Calculated properties

Task: estimate the r2SCAN+D4 result for a neutral Ga vacancy (site 3 of 3) in In4Ga3Sb7 (space group Imm2) (28-atom cell, from the pure elements) (remark: doubtful: it includes the strain energy of another functional's geometry).
Answer: ΔEf 2.58 eV

Task: estimate the MACE-MPA-0 (machine-learned potential) result for neutral interstitial Li (Li_i) in TiP2S6 (space group No. 146) (vs. pure elements, 36 atoms/cell) (remark: doubtful: it includes the strain energy of another functional's geometry).
Answer: ΔEf -2.51 eV

Q: What does MS-B86bl give for a neutral P antisite on the Sb site (P_Sb) in Al7P4Sb3 (space group No. 146) (vs. pure elements, 42 atoms/cell) (remark: doubtful: it includes the strain energy of another functional's geometry)?
A: The ΔEf is -1.03 eV.

Task: estimate the PET-OMat-S+D3(BJ) (machine-learned potential) result for a neutral S-on-Sb antisite in Bi2Sb2S3 (space group R-3m) (28-atom cell, from the pure elements).
Answer: ΔEf -0.31 eV